{"formula": "wurtzite ZnO", "case": "vacancy-mediated fluorine diffusion on the oxygen sublattice, q = +3", "xc": "HSE", "remark": "The guest and the vacancy have formal charges of one sign, so they may repel, and be kept together only by the definition; The lowest form's or the saddle's largest moves, in the smaller cell and then in HSE06, add up to over 0.8 Å, so HSE06's value is less sure", "migration barrier (within the (0 0 1) plane) [eV]": 1.38, "top of the highest hop in which the guest moves [eV]": 0.97}
{"formula": "CuRhBa₂", "sg": "P6₃/mmc", "xc": "r2SCAN+rVV10", "nearest neighbours (Rh–Cu) [Å]": 2.52, "nearest neighbours (Ba–Rh) [Å]": 3.24}